DFT results

compound; symmetry; method; net magnetic moment μ [μB per atom]
hexagonal Hf₃Ta₂Ge₃C; #193; DFT (r2SCAN); 0.00
monoclinic Hf₃TiTe₂; #12; DFT (PBEsol); 0.00
rhombohedral Cd₃Zn₃(BO₃)₄; #146; r²SCANh; 0.00
CsZn4As3; P4/mmm; DFT (r2SCAN); 0.00
monoclinic Li₂Co₃O₆; #12; r²SCAN+U; 0.00
trigonal La₂AsI₂; #164; r²SCAN+D4; 0.00
TiTaS4; C2/m; r²SCAN+rVV10; 0.00
trigonal UV₂O₆; #162; r²SCAN+rVV10; 0.44
AlSbBr6; C2/m; r²SCAN+D4; 0.00
K2BaVAs2; C2/m; DFT (r2SCAN); 0.50
Li3Fe5S8; P1; r²SCAN+rVV10; 0.19
orthorhombic NaCdSb; #62; DFT (PBE); 0.00
orthorhombic P₂S₆Br₂; #41; r²SCAN+D4; 0.00
Ca2BeSb2; Ibam; r²SCAN+rVV10; 0.00
UTeO6; R-3; DFT (r2SCAN); 0.00
monoclinic CsAgBr₃; #12; DFT (r2SCAN); 0.00
orthorhombic CaCuIn₂; #63; DFT (PBE); 0.00
monoclinic HfZrO₄; #4; hybrid DFT (HSE06); 0.00
cubic LaRh₄As₁₂; #204; DFT (r2SCAN); 0.00
HgAl2Te4; I-4; DFT (PBE); 0.00
titanite-type CaAlTaO₅; -; DFT (r2SCAN); 0.00
cubic Ba₂BiAcO₆; #216; DFT (r2SCAN); 0.00
orthorhombic MgNiGa₂; #63; DFT (PBE); 0.00
orthorhombic BaSi; #63; DFT (PBE); 0.00